Computed values

The reaction SiH2(g) + CH3* → CH2(SiH3)* (insertion in a surface bond) at a surface Si atom on otherwise hydrogen-terminated 4H-SiC(11-20) surface (adsorbate on an adjacent C: H, cell area: 1.07 nm²) was studied in r2SCAN+rVV10 (remark: charges from the smooth valence density), where its Bader charge of the reacting C atom at the transition state equals -0.93 e, its Bader charge of the reacting H atom at the transition state equals -0.34 e and its Bader charge of the reacting Si atom at the transition state equals 1.73 e.